Computed values

Within LAK on r2SCAN geometries, an In atom (neighbours O at 2.05, 2.15 and 2.33 Å; nearest metal Ga at 3.20 Å; 1.7 Å from the defect) with the most spin in its sphere at an O vacancy (charge +1; the missing O was bonded to 1 In, 1 Ga and 2 Zn; nearest metals In at 1.7 Å, Ga at 2.0 Å, Zn at 2.3 Å, Zn at 2.6 Å and Ga at 3.5 Å) in amorphous phase of InGaZnO4 (3 K/ps quench) (remark: a learned potential made the glass; this form is never the stable one in HSE06) is found to have a spin-up minus spin-down s-electron count in the atomic PAW sphere of 0.213 electrons, a p-orbital spin population in the atom's PAW sphere of 0.117 electrons and an atomic d spin population ρ_d within the PAW radius of -0.011 electrons.